* low-density amorphous structure of InGaZnO$_4$ at 4.75 grams per cubic centimetre, Zn atom (bonded to 3 O; 3.69 Å from the defect) at interstitial H (charge -1; as a hydroxyl; nearest metals Ga at 2.3 Å, Zn at 2.4 Å, In at 2.6 Å, Zn at 2.9 Å and In at 3.0 Å): DFT-r2SCAN (remark: not checked against measurements; a learned potential made the glass; metals trap two of the electrons, and in HSE06 such forms are almost never as stable as charge +1; without the cell's charged background, about 0.2 eV higher per unit of positive charge; with the core hole its sign may differ) Zn 1s BE shift (initial state only) vs. mean Zn BE of the defect-free film 0.52 eV, change in the atom's initial-state Zn 1s binding energy on introducing the defect -0.04 eV